We ran r²SCAN+rVV10 on a C atom (in C3H7O; bonded to 3 H and C; one of 2 alike) of reacted iPrOH (split into C3H7O (on Ta) and H (on Ta)) on adsorbate-free Ta(110) (0.81 nm⁻² coverage) (remark: other products may be lower) and found that its min. C-H bond distance is 1.09 angstrom, its maximum C–H bond length is 1.10 angstrom, its length of the C–C bond is 1.51 angstrom and its vertical offset Δz from the highest non-H atom of the pre-adsorption surface is 3.4 angstrom.